BaZn2(BO3)2 [P212121], at 300 K by r²SCAN => lattice thermal conductivity along the a axis within a single 100 nm grain 1.0 W m⁻¹ K⁻¹, κL along b in a single 100 nm grain 0.87 W m⁻¹ K⁻¹, κL ∥ c (within one 100 nm grain) 0.94 W m⁻¹ K⁻¹
cesium indium pyrophosphate [P2_1/c, #14], 300 K by r²SCAN => lattice thermal conductivity along the a axis within a single 100 nm grain 0.80 W m⁻¹ K⁻¹, κL along b in a single 100 nm grain 0.74 W m⁻¹ K⁻¹
GaPO3S [P1, #1], 600 K by r²SCAN => lattice thermal conductivity along the a axis within a single 100 nm grain 2.7 W m⁻¹ K⁻¹, κL along b in a single 100 nm grain 2.8 W m⁻¹ K⁻¹, κL ∥ c (within one 100 nm grain) 3.7 W m⁻¹ K⁻¹
platinum dinitrate [P2_1/c, #14], 300 K by r²SCAN+rVV10 => lattice thermal conductivity along the a axis within a single 100 nm grain 1.6 W m⁻¹ K⁻¹, κL along b in a single 100 nm grain 3.1 W m⁻¹ K⁻¹, κL ∥ c (within one 100 nm grain) 4.7 W m⁻¹ K⁻¹